With DFT-r2SCAN, we obtain for Cu1 Ra1 S3 Sc1 (Cmcm) an electron effective mass along [100] of 0.40 m_0, an electron effective mass along [010] of 1.1 m_0 and an electron effective mass along the c axis of 1.2 m_0.
Calculations on 3R-NbS2 with r2SCAN+rVV10 yield an electron effective mass in the ab plane of 2.1 m_0 and an electron effective mass along the c axis of 46 m_0.
Calculations on F6 I2 Rb3 W1 (C2/m) with r2SCAN+U yield an electron effective mass along the c axis of 16 m_0.
With DFT-r2SCAN, we obtain for Au1 O2 Ra1 (C2/m) an electron effective mass m* along a direction tilted 7° from the reciprocal axis a* of 0.56 m_0, an electron mass 7° off the c-axis of 2.8 m_0 and an electron effective mass along [010] of 4.5 m_0.
With r2SCAN+rVV10, we obtain for C15H17O4P (P21) an electron effective mass along [100] of 1.5 m_0 and an electron effective mass along [010] of 7.3 m_0.
With DFT-r2SCAN, we obtain for Br1 O4 Yb3 (Cmcm) an electron effective mass along [100] of 5.7 m_0 and an electron effective mass along the c axis of 21 m_0.
Calculations on In1 O6 Pb2 Ta1 (C2/m) with DFT-r2SCAN yield an effective electron mass along a* of 0.23 m_0, an electron effective mass along [010] of 0.38 m_0 and an electron effective mass along the c axis of 0.52 m_0.
With r2SCAN+rVV10, we obtain for Cd2 Cs2 Sn1 Te4 (C2/m) a m_e* at 4° from a of 0.21 m_0, an electron effective mass along [010] of 0.41 m_0 and an effective electron mass at 4° to the ab-plane normal of 8.5 m_0.
Calculations on CaMg2FeH8 (P-3m1) with DFT-r2SCAN yield an electron effective mass in the ab plane of 0.93 m_0 and an electron effective mass along the c axis of 0.69 m_0.
With r2SCAN+rVV10, we obtain for Pa1 S6 Sb2 Tl2 (C2/m) a m_e* at 19° from a of 0.36 m_0, an effective electron mass at 19° to the ab-plane normal of 1.1 m_0 and an electron effective mass along [010] of 1.7 m_0.
Calculations on Cd1 Ni1 O6 Te2 (P1) with r2SCAN+U yield an effective mass m_n* for electrons 17° away from [01−1] of 1.6 m_0, a m_e* at 4° from a of 2.3 m_0 and an effective electron mass at 18° to the ab-plane normal of 3.8 m_0.
Calculations on Cl1 Gd2 I1 O2 (P4mm) with r2SCAN+rVV10 yield an electron effective mass in the ab plane of 3.4 m_0.